First-principles data

1. Au7Li (I4/mmm): BEEF-vdW cell volume per atom 18.0 A^3/atom
2. AuCu (Pm-3m): DFT-HSE06 density of states within about 0.2 eV of the Fermi energy 0.227 states/eV per atom, mean Fermi velocity ⟨vF⟩ 15.71 10⁵ m/s
3. Pt2Ni3Sn4 (P3m1): MACE-MPA-0 (machine-learned potential) single-crystal elastic constant C44 44.40 GPa, polycrystalline Poisson's ratio ν (Hill average) 0.330, polycrystalline longitudinal sound velocity 4.083 km s⁻¹, transverse wave speed cT in a polycrystalline solid 2.059 km s⁻¹, Debye temperature (elastic) 261.5 K
4. AuCoS2 (C2/c): DFT-PBEsol enthalpy of formation -0.35 eV/atom